Vanadium substituting for titanium in TiCoAs (Pnma) (on 1 of 8 sublattice sites) was studied in SevenNet-0 (machine-learned potential), where its substitution energy equals 0.97 eV.
Within HSE06 hybrid DFT, a (001) slab of Ba2VO4 (I4/mmm) (6.6 Å slab) is found to have a largest spin moment on one atom of 0.979 μB.
Within HSE06 hybrid DFT, a (101) slab of Rb2PoCl6 (I4/m) (6.0 Å slab) is found to have a mean distance to the nearest neighbour of 2.773 Å, a distance between the film's outermost nuclei of 2.982 Å and a shortest distance between two atoms of 2.600 Å.
Within r2SCAN meta-GGA, nitrogen substituting for oxygen (NO) (site 1 of 2) in SrZnO2 (Pna21) (on 1 of 16 sublattice sites) is found to have a net spin moment of the cell of 1 μB and a largest spin moment on one atom of 0.691 μB.
A (110) slab of Sr4Ca3 (~10 Å thick ({110} of the parent cubic lattice), outermost Ca replaced by Ba) was studied in GGA-PBEsol, where its work function equals 2.61 eV.
Within r2SCAN meta-GGA, a neutral tantalum-site vacancy (VTa) (site 2 of 3) in Ta3Nb2TiC6 (P1) (24-atom supercell) is found to have a mean outward shift of the defect site's first shell of neighbours of 0.058 Å and a largest shift of a host atom of 0.099 Å.
Within r2SCAN+rVV10, V2Al3 (C2/m) is found to have a density of states within about 0.4 eV of the Fermi level of 0.410 states/eV per atom.
Within DFT-LDA, the (110) surface of USeTe (Pnma) (3.7 Å film) is found to have a work function of 4.86 eV.
Within GGA-PBEsol, Rb4K2AsBi (P3m1) is found to have a density of states within about 0.4 eV of the Fermi level of 0.810 states/eV per atom and an energy of mixing from K6AsBi and Rb6AsBi in the P-6m2 structure of 10.2 meV/atom.
A (100) slab of Sr4BiTe2Br (I4/mmm) (9.9 Å slab) was studied in HSE06 hybrid DFT, where its surface energy equals 0.31 J/m2.
Within GGA-PBEsol, Ba3FeRuO8 (R3m) (remark: doubtful: the average over energy may be far from the value at the Fermi level itself, and can even change the other way) is found to have a density of states within about 0.4 eV of the Fermi level of 0.508 states/eV per atom.
Within r2SCAN meta-GGA, Pd5O8 (F-43m) is found to have a highest zone-centre vibration of the computed cell of 569.5 cm⁻¹, a Poisson's ratio (Hill average) of 0.395, a longitudinal speed of sound in a polycrystal of 5.085 km/s, a transverse speed of sound in a polycrystal of 2.123 km/s and an elastic Debye temperature of 306.1 K.